Simulation summary

YPt₂NiGa₄ in R3̄m, no. 166 / r²SCAN / bulk modulus B_0 127 GPa
Nb2Pd3Ag in P4mm / rMS-RPBEl / enthalpy of formation -0.25 eV atom⁻¹